Compound; System; Functional; Remark; Result
the gas-phase reaction Si(CH3)2(N(CH3)2)2 + cyclo[NHSiH2NHSiH2] → Si(CH3)2(N(CH3)2)(NHSiH2NHSiH2N(CH3)2); "second reactant: a molecular model of a silazane ring of two Si; surface modeled: silicon nitride"; PW6B95-D3(BJ)//ωB97X-D3(BJ); "not checked against measurements; a structure keeps a stray imaginary mode"; heat of reaction ΔH at 298 K -110.7 kJ mol⁻¹
gas-phase reaction AsH2(NHMe) → AsH3 + HN=CH2; -; r²SCAN-D4//PBE0-D3(BJ); not checked against measurements; heat of reaction at 298 K (ΔH, negative if exothermic) 76.9 kJ mol⁻¹
the gas-phase reaction MgCp2 + HF → MgCpF + CpH; -; CCSD(T)//PBE0-D3(BJ); not checked against measurements; heat of reaction at 298 K (ΔH, negative if exothermic) -26.6 kJ mol⁻¹
gas-phase reaction HN(CH3)2 + Si(NH2)(OSiH3)3 → NH3 + Si(OSiH3)3(N(CH3)2); "second reactant: a molecular model of an amino group on oxide; surface modeled: silicon oxynitride"; r²SCAN-D4//ωB97X-D3(BJ); not checked against measurements; heat of reaction ΔH at 298 K -3.3 kJ mol⁻¹
gas-phase reaction AlCl2(NHiPr) → AlCl2(NH2) + propene; -; PBE0-D3(BJ); not checked against measurements; "heat of reaction at 298 K (ΔH, negative if exothermic) 75.3 kJ mol⁻¹; ΔS_rxn at 298 K and 1 bar 177 J/(mol K)"
gas-phase oxidative addition of SiH2Cl2 to CuCl to form Cu(SiH2Cl)Cl2; -; ωB97M-V//ωB97X-D3(BJ); "this method missed its lab check on transition metals' reaction enthalpies; a species has a lower, rearranged form; a species is a high-lying triplet, not what would really form"; "heat of reaction ΔH at 298 K 217.0 kJ mol⁻¹; ΔG of reaction at 100 °C and 1 bar 257.0 kJ mol⁻¹; ΔG of reaction at 200 °C and 1 bar 269.3 kJ mol⁻¹; ΔG of reaction at 300 °C and 1 bar 281.6 kJ mol⁻¹; ΔG of reaction at 400 °C and 1 bar 294.0 kJ mol⁻¹"
gas-phase reaction Ni(PF3)4 → Ni(PF3)3 + PF3; -; CCSD(T)//PBE0-D3(BJ); the same calculation in ωB97M-V missed its lab check; ΔH_rxn at 298 K 159.2 kJ mol⁻¹
the gas-phase reaction SiH3Me + H2O → SiH2Me(OH) + H2; -; CCSD(T)//PBE0-D3(BJ); -; heat of reaction at 298 K (ΔH, negative if exothermic) -80.3 kJ mol⁻¹
gas-phase reaction Co(MeCp)(CO)2 + H2 → CoH(CO)2 + MeCpH; -; ωB97M-V//PBE0-D3(BJ); "not checked against measurements; unsure, as CCSD(T) disagrees; a ground state's spin is unsure"; "heat of reaction at 298 K (ΔH, negative if exothermic) 198.6 kJ mol⁻¹; reaction free energy at 298 K and 1 bar 170 kJ mol⁻¹; reaction free energy at 500 K and 1 bar 149 kJ mol⁻¹; reaction free energy at 700 K and 1 bar 130 kJ mol⁻¹"
gas-phase reaction Ta(OEt)5 → TaH(OEt)4 + MeCHO; -; ωB97M-V//PBE0-D3(BJ); not checked against measurements; "heat of reaction at 298 K (ΔH, negative if exothermic) 193.5 kJ mol⁻¹; reaction free energy at 298 K and 1 bar 139 kJ mol⁻¹; reaction free energy at 500 K and 1 bar 101 kJ mol⁻¹; reaction free energy at 700 K and 1 bar 62 kJ mol⁻¹"
gas-phase ligand exchange Ru(EtCp)2 + AlH3 → RuH(EtCp) + AlH2(EtCp); -; PBE0-D3(BJ)//ωB97X-D3(BJ); not checked against measurements; heat of reaction ΔH at 298 K 271.4 kJ mol⁻¹
the gas-phase reaction WOCl4 → WOCl3 + Cl; -; rev-vdW-DF2//PBE0-D3(BJ); -; ΔH_rxn at 298 K 315.2 kJ mol⁻¹
the gas-phase protolysis TaBr5 + CH3OH → Ta(CH3O)Br4 + HBr; -; PBE0-D3(BJ)//ωB97X-D3(BJ); the same calculation in ωB97M-V missed its lab check on transition metals' reaction enthalpies; heat of reaction ΔH at 298 K -35.2 kJ mol⁻¹
the gas-phase reaction MoO2Br2 + SiH3OH → MoO2(OSiH3)Br + HBr; "second reactant: a molecular model of a lone silanol, in its smallest model; surface modeled: silica"; CCSD(T)//ωB97X-D3(BJ); not checked against measurements; heat of reaction ΔH at 298 K 7.1 kJ mol⁻¹
the gas-phase reaction Nb(CH3)3Cl2 → Nb(CH2)(CH3)Cl2 + CH4; -; rev-vdW-DF2//PBE0-D3(BJ); not checked against measurements; ΔH_rxn at 298 K 31.9 kJ mol⁻¹
the gas-phase reaction CH3C(CH2)NCH2 → CH2CCH2 + CH2NH; -; ωB97M(2)//PBE0-D3(BJ); not checked against measurements; ΔH_rxn at 298 K 148.1 kJ mol⁻¹
gas-phase reaction AlBrI2 → AlI2 + Br; -; ωB97M-V//PBE0-D3(BJ) in PySCF; not checked against measurements; ΔH_rxn at 298 K 398.2 kJ mol⁻¹
the gas-phase reaction HfI4 + SiH(NH2)3 → HfHI3 + SiI(NH2)3; "second reactant: a molecular model of a hydride on nitride; surface modeled: silicon nitride"; PW6B95-D3(BJ)//ωB97X-D3(BJ); not checked against measurements; heat of reaction ΔH at 298 K 99.5 kJ mol⁻¹
the gas-phase reaction AlH2(Me-amd) → AlH(CH3NC(CH2)NCH3) + H2; Me-amd: N,N'-dimethylacetamidinate; r²SCAN+rVV10//PBE0-D3(BJ); the same calculation in ωB97M-V missed its lab check; ΔH_rxn at 298 K 157.8 kJ mol⁻¹
gas-phase reaction IrH(CO)4 → IrH(CO)3 + CO; -; PBE0-D3(BJ); not checked against measurements; "ΔH_rxn at 298 K 120.8 kJ mol⁻¹; ΔS_rxn (298 K, 1 bar) 166 J/(mol K)"
the gas-phase reaction cyclo[CH(CH3)CH2CH2CH2CH2] → cyclo[CH(CH3)CH2CH2CHCH] + H2; -; ωB97M-V//PBE0-D3(BJ); not checked against measurements; ΔH_rxn at 298 K 118.0 kJ mol⁻¹
gas-phase reaction AlMe2(OiPr) + NH3 → AlMe(NH2)(OiPr) + CH4; -; r²SCAN-D4//PBE0-D3(BJ); not checked against measurements; heat of reaction at 298 K (ΔH, negative if exothermic) -94.4 kJ mol⁻¹
the gas-phase reaction CH3CH(CH3)CH2CH(CH3)CH3 → CH3CH(CH2)CH3 + CH3CHCH3; -; ωB97M(2)//PBE0-D3(BJ); -; ΔH_rxn at 298 K 369.1 kJ mol⁻¹
gas-phase reaction Al(N(CH3)2)2(dmap) → Al(CH3N(CH2)CH2CH(CH3)O)(N(CH3)2) + HN(CH3)2; dmap: 1-dimethylamino-2-propoxide; optB88-vdW//PBE0-D3(BJ); not checked against measurements; ΔH_rxn at 298 K 188.9 kJ mol⁻¹